crystal  space group  method  result
Zr2CoCuZn  P21/m  r²SCAN  resistivity times mean free path along worst axis 31.6 ×10⁻¹⁶ Ω m²
Sr4Cu3Mn2O4Se4  C222  r²SCAN  electrons per atom (filled shells, Se 4p) 5.2; band centre from the Fermi level (filled shells, Se 4p) -3.37 eV
BiGaO3  R3c  HSE  theoretical band gap 4.30 eV
SrPdAu4  F-43m  r²SCAN  electrons per atom (filled shells, Pd 4d) 9.7; band centre from the Fermi level (filled shells, Pd 4d) -1.50 eV; electrons per atom (filled shells, Au 5d) 9.7; band centre from the Fermi level (filled shells, Au 5d) -4.57 eV
Nb2PtSi2  C2/m  r²SCAN  mean Bader charge (Nb) 1.07 e; mean Bader charge (Pt) -1.94 e; mean Bader charge (Si) -0.10 e
Sc2MgNi2  Immm  r²SCAN  quadrupole coupling size (Mg) 12.8 MHz; highest NQR line (Mg) 3.72 MHz; field gradient Vzz (Ni) 2.88 ×10²¹ V/m²; field gradient's asymmetry (Ni) 0.40; quadrupole coupling size (Ni) 11.3 MHz; highest NQR line (Ni) 5.79 MHz
Na2LiMnH6  Fm-3m  r²SCAN  volume 9.3 Å³/atom
TaNbPt  Fmm2  r²SCAN  width of hyperbolic range 0.00 eV; mean interband ε2 from 800 to 2500 nm 38